gaseous CuBr2⁻, singlet, anion of: copper dibromide by ωB97X-D3(BJ) => Cu-Br distance (center to ligand) 2.277 Å, Br-Cu-Br angle 180 degrees